Calculated properties

Q: What does TM give for A15 SnMo₃ [Pm-3n] (-3% biaxial strain in the (001) plane)?
A: The N(E) within ~0.2 eV of EF is 0.577 states/eV per atom.

Q: What does WC give for tetragonal Ru₃Ta₂Zr [P4/mmm]?
A: The N(E) within ~0.2 eV of EF is 0.840 states/eV per atom.

Q: What does HSE03 give for alpha-Ti [P6₃/mmc]?
A: The N(E) within ~0.2 eV of EF is 0.644 states/eV per atom and the Fermi-surface average of vF is 3.871 10⁵ m/s.

Q: What does revTPSS give for orthorhombic CoYC₂ [Amm2]?
A: The N(E) within ~0.2 eV of EF is 0.396 states/eV per atom and the Fermi-surface average of vF is 2.346 10⁵ m/s.

Q: What does PBEsol give for monoclinic Al₂PdAgTa₂ [C2/m] (on the lattice of Ta2CuPdAl2)?
A: The N(E) within ~0.2 eV of EF is 0.583 states/eV per atom.

Task: estimate the r2SCAN+SOC result for VMoSi3Ge [Cm].
Answer: N(E) within ~0.2 eV of EF 0.339 states/eV per atom

Q: What does LAK give for tetragonal IrCo₂Si₃ [P4/mmm] (on the lattice of Ru2IrSi3)?
A: The N(E) within ~0.2 eV of EF is 0.268 states/eV per atom, the spin polarisation near the Fermi level is 65.10 % and the largest local magnetic moment (spin contribution) is 1.251 Bohr magnetons.

Task: estimate the HSE06 result for BaPd2Sn2 [C2/m] (+2.4% uniaxial strain along [100], other dimensions held).
Answer: N(E) within ~0.2 eV of EF 0.456 states/eV per atom, strain energy 3.187 meV/atom and uniaxial stress (tension positive) 1.532 GPa

Q: What does TPSS give for YMo5 [P4/mmm]?
A: The N(E) within ~0.2 eV of EF is 0.791 states/eV per atom.

Task: estimate the HSE06 result for Hf3TiRh2 [P4mm] (-2.25% biaxial strain in the (001) plane, other dimensions held).
Answer: N(E) within ~0.2 eV of EF 0.354 states/eV per atom, strain energy 23.06 meV/atom and mean biaxial stress (tension positive) -9.678 GPa

Task: estimate the HSE06 result for NiCo2Al3 [P4/mmm].
Answer: N(E) within ~0.2 eV of EF 0.223 states/eV per atom

Q: What does HSE06 give for cubic Co₄MnEr [F-43m]?
A: The N(E) within ~0.2 eV of EF is 0.328 states/eV per atom, the spin polarisation near the Fermi level is 4.02 % and the largest local magnetic moment (spin contribution) is 4.192 Bohr magnetons.

Task: estimate the WC result for hexagonal SnGe [P-6m2] (-2% uniaxial strain along [0001]).
Answer: N(E) within ~0.2 eV of EF 0.052 states/eV per atom

Q: What does PBEsol give for hexagonal Al₂Ni [P-62m]?
A: The N(E) within ~0.2 eV of EF is 0.372 states/eV per atom.

Task: estimate the TM result for trigonal Zr₂SSe₂Te [P3m1].
Answer: N(E) within ~0.2 eV of EF 0.193 states/eV per atom

Task: estimate the PBEsol result for orthorhombic AlGa₂AgLa [Imm2].
Answer: N(E) within ~0.2 eV of EF 0.258 states/eV per atom, arithmetic mean of the Voigt and Reuss shear moduli 42.19 GPa, E_Hill 108.5 GPa, orientationally averaged unscreened plasma frequency 3.910 eV, ρ × λ (directional average) 23.04 10⁻¹⁶ Ω m² and polycrystalline Poisson's ratio ν (Hill average) 0.285

Q: What does HSE06 give for LuRu3B2 [P6/mmm]?
A: The N(E) within ~0.2 eV of EF is 0.518 states/eV per atom.

Q: What does r2SCAN give for Ca2NiPd [Fm-3m]?
A: The N(E) within ~0.2 eV of EF is 0.398 states/eV per atom and the Fermi-surface average of vF is 4.429 10⁵ m/s.

Q: What does r2SCAN+rVV10 give for TaNiSi [C2/m]?
A: The N(E) within ~0.2 eV of EF is 0.435 states/eV per atom.

Task: estimate the PBEsol result for rhombohedral GaZnCuBa [R3m].
Answer: N(E) within ~0.2 eV of EF 0.616 states/eV per atom, Fermi-surface average of vF 4.442 10⁵ m/s, arithmetic mean of the Voigt and Reuss shear moduli 23.06 GPa, E_Hill 60.01 GPa, c11 116.0 GPa and c12 40.82 GPa

Task: estimate the PBEsol result for orthorhombic PtRhRuV [Pmmm].
Answer: N(E) within ~0.2 eV of EF 0.579 states/eV per atom, Fermi-surface average of vF 4.719 10⁵ m/s, arithmetic mean of the Voigt and Reuss shear moduli 188.6 GPa, E_Hill 467.7 GPa, orientationally averaged unscreened plasma frequency 5.440 eV and ρ × λ (directional average) 9.782 10⁻¹⁶ Ω m²

Q: What does HSE12s give for cubic Zn₂Si [Fm-3m] (+2% biaxial strain in the (001) plane, other dimensions held)?
A: The N(E) within ~0.2 eV of EF is 0.171 states/eV per atom, the Fermi-surface average of vF is 10.12 10⁵ m/s, the strain energy is 7.173 meV/atom and the mean biaxial stress (tension positive) is 3.091 GPa.

Q: What does WC give for hexagonal GaPdAg [P-6m2]?
A: The N(E) within ~0.2 eV of EF is 0.340 states/eV per atom and the Fermi-surface average of vF is 8.923 10⁵ m/s.

Q: What does LDA give for hexagonal MoWHg₂N₄ [P-6m2]?
A: The N(E) within ~0.2 eV of EF is 0.402 states/eV per atom.

Task: estimate the HSE06 result for orthorhombic Ni₂V₃Nb [Fmm2] (on the lattice of Ta3NbNi2).
Answer: N(E) within ~0.2 eV of EF 0.563 states/eV per atom

Q: What does MN15-L give for orthorhombic NiMnO₂ [Cmmm] (remark: doubtful)?
A: The N(E) within ~0.2 eV of EF is 0.407 states/eV per atom, the spin polarisation near the Fermi level is -34.27 % and the largest local magnetic moment (spin contribution) is 4.519 Bohr magnetons.

Q: What does PBEsol give for tetragonal AgNbHf₂ [P4/mmm]?
A: The N(E) within ~0.2 eV of EF is 0.981 states/eV per atom, the Fermi-surface average of vF is 3.722 10⁵ m/s, the arithmetic mean of the Voigt and Reuss shear moduli is 36.18 GPa, the E_Hill is 99.21 GPa, the c11 is 158.2 GPa and the c12 is 139.3 GPa.

Task: estimate the LDA result for MoIr7 [Fm-3m].
Answer: N(E) within ~0.2 eV of EF 0.831 states/eV per atom

Q: What does r2SCAN give for MnInSn [I4mm]?
A: The N(E) within ~0.2 eV of EF is 0.499 states/eV per atom, the Fermi-surface average of vF is 7.048 10⁵ m/s, the spin polarisation near the Fermi level is -3.89 % and the largest local magnetic moment (spin contribution) is 4.022 Bohr magnetons.

Q: What does AM05 give for trigonal SnSi₂Ge₃ [P3m1] (-1.5% biaxial strain in the (0001) plane, other dimensions held)?
A: The N(E) within ~0.2 eV of EF is 0.108 states/eV per atom, the strain energy is 5.702 meV/atom and the mean biaxial stress (tension positive) is -2.585 GPa.

Q: What does GFN1-xTB (tight binding) give for orthorhombic Si₂CGe [Fmm2] (-0.8% uniaxial strain along [001])?
A: The N(E) within ~0.2 eV of EF is 0.084 states/eV per atom, the strain energy is 0.448 meV/atom and the uniaxial stress (tension positive) is -1.006 GPa.

Q: What does HSE06 give for tetragonal InZn₂Rh₃ [P4/mmm]?
A: The N(E) within ~0.2 eV of EF is 0.292 states/eV per atom.